Calculated properties

| compound | symmetry | theory | remark | photon energy at which the direct absorption coefficient reaches 1 μm⁻¹ [eV] | computed E_onset − Eg [eV] | photon energy at which the direct absorption coefficient reaches 10 μm⁻¹ [eV] | absorption coefficient at 589 nm from direct transitions [per μm] | η_max of an ideal 0.5 μm thick solar cell (direct transitions only) [%] |
|---|---|---|---|---|---|---|---|---|
| monoclinic Cu3Ti2Ta2O12 | C2/m | r2SCAN shifted to the HSE06 gap | - | 3.63 | 0.37 | 3.68 | 0.00 | 1.0 |
| triclinic C16H20N4O4 | P-1 | r2SCAN+rVV10 shifted to the HSE06 gap | - | 4.41 | 0.04 | 4.44 | 0.00 | 0.0 |
| triclinic V3OF11 | P-1 | r2SCAN+U+rVV10 shifted to the HSE06 gap | - | 3.59 | 0.05 | 4.12 | 0.00 | 0.9 |
| triclinic CeHf7O16 | P1 | r2SCAN shifted to the HSE06 gap | - | 3.77 | 0.09 | 4.32 | 0.00 | 0.4 |
| monoclinic Dy2CuB8O16 | P21/c | r2SCAN shifted to the HSE06 gap | 4f levels left out | 5.88 | 1.30 | 6.35 | 0.00 | 0.0 |
| triclinic C12H12CuN2O2S | P-1 | r2SCAN+rVV10 shifted to the HSE06 gap | - | 3.28 | 0.07 | 3.30 | 0.00 | 2.1 |
| monoclinic NaCO2Br | C2/m | r2SCAN shifted to the HSE06 gap | - | 5.42 | 0.12 | 6.39 | 0.00 | 0.0 |
| α-MoCl2 | - | r2SCAN+U+rVV10 shifted to the HSE06 gap | - | 3.61 | 0.03 | 3.67 | 0.00 | 0.9 |
| KUCl6 | C2 | r2SCAN+U shifted to the HSE06 gap | - | 4.16 | 0.35 | 4.22 | 0.00 | 0.0 |
| orthorhombic SmY3V4O16 | C222 | r2SCAN shifted to the HSE06 gap | 4f levels left out | 4.84 | 0.35 | 5.23 | 0.00 | 0.0 |
| monoclinic GeO2 | C2 | r2SCAN shifted to the HSE06 gap | - | 6.09 | 0.47 | 6.45 | 0.00 | 0.0 |
| triclinic C10H15ClCuN2O2S | P-1 | r2SCAN+rVV10 shifted to the HSE06 gap | - | 3.25 | 0.04 | 4.50 | 0.00 | 0.3 |